Within r2SCAN, a Zn atom (bonded to 5 O; 2.68 Å from the defect) at an O vacancy (charge +2; the missing O was bonded to 2 In and 2 Zn; nearest metals In at 2.4 Å, In at 2.7 Å, Zn at 2.7 Å, Zn at 2.7 Å and Zn at 2.7 Å) in amorphous In-Zn oxide (In:Zn = 1:1) (remark: not checked against measurements; a learned potential made the glass; without the cell's charged background, about 0.2 eV higher per unit of positive charge; with the core hole its sign may differ) is found to have an initial-state Zn 1s binding-energy shift (relative to its element's mean in the defect-free film) of 0.00 eV and an initial-state Zn 1s binding-energy shift (relative to the same atom without the defect) of 0.08 eV.

Se-substitutional Pb in freestanding ML 2H-MoSe2 was studied in r²SCAN+rVV10, where its most stable charge with Fermi level in mid gap equals 0.00 e.

Within r²SCAN molecular dynamics, one impact of a neutral 25 eV Ar atom on α-cristobalite SiO2(101) bearing 4.9 single silanols per nm² plus 2.5 added HCl per nm² (incident along the normal, on a line that passes 1.64 Å from O 0.3 Å below the top and 1.97 Å from H at the top, slab at 0 K, depths below the host's highest atom, negative above it) (remark: one trajectory, not a mean) is found to have a distance from the projectile to its nearest atom (at 1.2 fs) of 3.30 Å, a distance from the projectile to its nearest atom (at 7.1 fs) of 2.98 Å, a distance from the projectile to its nearest atom (at 13 fs) of 2.79 Å, a distance from the projectile to its nearest atom (at 18.9 fs) of 2.75 Å, a distance from the projectile to its nearest atom (at 24.9 fs) of 2.38 Å and a distance from the projectile to its nearest atom (at 30.8 fs) of 2.05 Å.

Within harmonic transition-state theory on RPBE//rev-vdW-DF2, surface decomposition of CH3CHCH* to CH2CHCH* + H* on the Al termination of NiAl(100) is found to have a log10 of the forward rate constant in s⁻¹ (200 °C) of 2.9, a log10 of the forward rate constant in s⁻¹ (300 °C) of 4.6, a log10 of the forward rate constant in s⁻¹ (400 °C) of 5.9 and a log10 of the backward rate constant in s⁻¹ (300 °C, per site at unit coverages) of 0.9.

A Si dangling bond (backed by three Si, a centre of the Pb family) with added O near the interface of Si4O5N2/Si(001) (located in Si, interface 1 at a distance of 0.9 Å) was studied in HISS (remark: one site in one model; the site was built around H, so may be tight; a lower structure may be missing; the passivant also bonds to other atoms; its rebonding leaves an atom further out short of a bond; not checked against measurements), where its passivation reaction energy (negative if exothermic) exchanging atoms with O2 molecules (Fermi level at mid-gap of Si) equals -3.90 eV and its passivation reaction energy (negative if exothermic) from H2O, releasing H2 (Fermi level at mid-gap of Si) equals -1.14 eV.

gaseous B(PH3) (name: (phosphine)boron) was studied in binary-encounter-Bethe (BEB) theory on G0W0 levels//ωB97X-D3(BJ) (remark: not checked against measurements; a ground state's spin is unsure), where its electron-impact ionization rate coefficient (Maxwellian electrons, kT = 2 eV) equals 9.1e-16 m³/s, its electron-impact ionization rate coefficient (Maxwellian electrons, kT = 3 eV) equals 4.6e-15 m³/s, its electron-impact ionization rate coefficient (Maxwellian electrons, kT = 5 eV) equals 2e-14 m³/s and its electron-impact ionization rate coefficient (Maxwellian electrons, kT = 10 eV) equals 7.5e-14 m³/s.

Within rev-vdW-DF2//r²SCAN+rVV10, the etch step (*N)2(*NH)ZrF + HF(g) + H2O(g) → (*N)2ZrF2···*NH2 + H2O(g) (HF adding across the Zr-N back bond (to *NH), with H2O as the proton's relay; Zr in place of the reacting Si atom; the site also has a dative bond to *NH) on (0001) surface of β-Si3N4 terminated by NH2 (6.0 nm⁻²) and NH (6.0 nm⁻²) (in-plane cell area of 1.50 nm²) (remark: not checked against measurements; a proton is already shared or passed in the adsorbed state) is found to have a co-adsorption energy of both molecules before reaction (negative if bound) of -1.40 eV.

an adsorbed Mn 6-mer on O-modified Ru(0001) (2×2 adlayer, θ = 1/4, hcp threefold sites) (most favorable adsorption geometry found, cluster unreacted with the surface) was studied in PBEsol (remark: the same calculation in r2SCAN+rVV10 missed its lab check; a larger cell may hold a lower, longer shape; rests on an intact structure that is metastable against reacting with the surface), where its binding energy per atom against isolated adatoms (positive if bound) equals 0.36 eV, its energy to detach one atom as an isolated adatom equals 0.25 eV, its binding energy per atom against free atoms (positive if bound) equals 3.85 eV, its energy to split into adsorbed clusters of 4 and 2 atoms equals 0.12 eV and its energy to split into adsorbed clusters of 3 and 3 atoms equals 0.08 eV.